PET-OMat-S (machine-learned potential) run on BaCu2TiTe3Se in No. 1 finished: volume per atom = 31 A^3/atom
DFT (PBEsol) run on Ru3Ir in No. 25 finished: density of electronic states g(E) within roughly 0.2 eV on either side of the Fermi level = 0.811 states/eV per atom, isotropically averaged Drude plasma energy = 8.207 eV, (ρλ)_avg over directions = 4.983 10⁻¹⁶ Ω m², relative energy vs. the P63/mmc polymorph = 7.14 meV atom⁻¹
mBEEF run on Ba3BeN2Se in No. 123 finished: hole eff. mass (directional harmonic avg.) = 0.891 m_0
DFT-LDA run on RbBrF2 in P63/mmc finished: electron band mass = 0.98 m_0